With MS-B86bl, we obtain for neutral antisite Si on the C sublattice (4-fold site) in ordered Ge2.5Si2.5C (No. 156) (36-atom cell, chemical potentials of the pure elements) (remark: doubtful: it includes the strain energy of another functional's geometry) a defect formation energy of -2.04 eV.
With r2SCAN, we obtain for Li substituting for Cu in TiAgCu4 (F-43m) (1 in 16) a substitution energy of 0.17 eV.
With GAM, we obtain for the Al4Ir5Zn (110) surface (No. 123) (t_film = 8.4 Å) a density of states within about 0.2 eV of the Fermi level of 0.541 states/eV per atom.
With HSE06, we obtain for GdAu2Si2 (I4/mmm) a calculated band gap of 0.00 eV.
Calculations on LaPdAuIn (R3m) with PET-MAD-S 1.6 (machine-learned potential) yield a shear modulus (Hill average) of 26.00 GPa, a Young's modulus (Hill average) of 69.94 GPa, an elastic constant C11 of 120.0 GPa, an elastic constant C12 of 65.87 GPa, an elastic constant C13 of 56.88 GPa and an elastic constant C33 of 88.84 GPa.
With r²SCAN+D3(BJ)-ATM, we obtain for Cu2LaMg6 (No. 123) a density of states within about 0.4 eV of the Fermi level of 0.518 states/eV per atom.
Calculations on BiCrS3 (No. 2) with rVV10 yield a largest spin moment on one atom of 2.855 μB.
With r²SCAN+rVV10, we obtain for neutral antisite Cd on the Zn sublattice (site 1 of 2) in CdTe3Zn2 (No. 20) (24-atom cell, chemical potentials of the pure elements) a defect formation energy of 0.14 eV.
With r2SCAN, we obtain for a neutral Pt monovacancy in Au3Pt (No. 12) (supercell of 32 atoms) a density of states within about 0.4 eV of the Fermi level of 0.287 states/eV per atom.
With r2SCAN, we obtain for the As2SSc3 (010) surface (No. 71) (t_film = 10.7 Å) (remark: doubtful) a density of states within about 0.2 eV of the Fermi level of 0.255 states/eV per atom.
With WC, we obtain for B6P (No. 166) a hole mass (harmonic mean over directions) of 0.717 m_e.
Calculations on a sheet of Hf3S2SeTe3 (R3) (2 layers) with HSE06+D3(BJ) (remark: doubtful: this k-mesh is coarse for a metal) yield an ionization energy of 5.00 eV.